## trigonal Pr₂O₃ (praseodymium sesquioxide) (P-3m1), +0.5% uniaxial strain along [0001]
SevenNet-0 (machine-learned potential) results
strain energy: 0.128 meV per atom
σ_uniaxial (tensile > 0): 0.478 GPa

## orthorhombic Zn₃SeTe₂ (Cmc2₁), +4.5% biaxial strain in the (001) plane, other dimensions held
DFT (PBE) results
remark: doubtful
strain energy: 33.34 meV per atom

## orthorhombic SiO₂ (silicon dioxide) (Pna2₁), +1.2% uniaxial strain along [010]
Vashishta (force field) results
strain energy: 0.223 meV per atom
σ_uniaxial (tensile > 0): 0.405 GPa

## sphalerite zinc telluride, -4.5% uniaxial strain along [110], other dimensions held
DFT (PBE) results
strain energy: 15.65 meV per atom
σ_uniaxial (tensile > 0): -3.925 GPa

## Cd2Zn3SeTe4 (R3m), -2.4% uniaxial strain along [1-100]
Stillinger-Weber (force field) results
strain energy: 3.245 meV per atom
σ_uniaxial (tensile > 0): -1.417 GPa

## NaAgLi2H8N4 (C2), +2.4% uniaxial strain along [001]
DFT (PBEsol) results
strain energy: 0.145 meV per atom
σ_uniaxial (tensile > 0): 0.345 GPa

## monoclinic ordered Ge₀.₇₅Si₀.₂₅O₂ (C2/m), -1.6% uniaxial strain along [100]
PET-OMAD-S (machine-learned potential) results
strain energy: 1.555 meV per atom
σ_uniaxial (tensile > 0): -3.545 GPa

## tetragonal Hf₂Si₂SeS (P4mm), +0.5% uniaxial strain along [001]
MACE-MPA-0 (machine-learned potential) results
strain energy: 0.184 meV per atom
σ_uniaxial (tensile > 0): 0.647 GPa

## Fe2STe, sheet, +1.2% uniaxial strain in its plane, at right angles to a shortest lattice vector
DFT (PBEsol) results
remark: doubtful
strain energy: 0.079 meV per atom
σ_2D (uniaxial, tensile positive): -0.149 N/m

## α-BiBO, +2.25% biaxial strain in the (100) plane, other dimensions held
PET-MAD-S 1.6 (machine-learned potential) results
remark: doubtful: it relaxed to a cell whose proportions differ from the given one's by over 8%
strain energy: 4.616 meV per atom
mean in-plane stress (negative in compression): 2.790 GPa

## orthorhombic Al₃P₂As (Imm2), +2.4% biaxial strain in the (001) plane, other dimensions held
DFT-LDA results
strain energy: 13.24 meV per atom
mean in-plane stress (negative in compression): 4.121 GPa

## orthorhombic ordered Sn₀.₅Si₀.₅O₂ (Pmn2₁), -2.4% biaxial strain in the (001) plane
PET-MAD-S 1.6 (machine-learned potential) results
strain energy: 14.30 meV per atom
mean in-plane stress (negative in compression): -9.759 GPa